According to PBEsol, Li₂MgSiSe₄ (I4̄, tetragonal) has a lowest optical phonon at the zone centre (negative if imaginary) of 61.69 cm⁻¹, a mean electronic relative permittivity of 5.000, a long-wavelength refractive index (mean over directions) of 2.236 and a birefringence (extraordinary less ordinary index) of 0.053.
According to PBEsol, Ti₅Ru₃ (P4/mmm, tetragonal) has a lowest optical phonon at the zone centre (negative if imaginary) of 86.00 cm⁻¹.
According to PET-OMat-S (machine-learned potential), MgBi₂O₆ (P4₂/mnm, tetragonal) has a lowest optical phonon at the zone centre (negative if imaginary) of -90.17 cm⁻¹.
At the PBEsol level, Pd₂Si₃ (P6₃/mmc, hexagonal) shows a density of states within about 0.2 eV of the Fermi level of 0.278 states/eV per atom, a shear modulus (Hill average) of 15.56 GPa, a Young's modulus (Hill average) of 45.16 GPa, an elastic constant C11 of 181.5 GPa, an elastic constant C12 of 152.9 GPa and an elastic constant C13 of 110.1 GPa.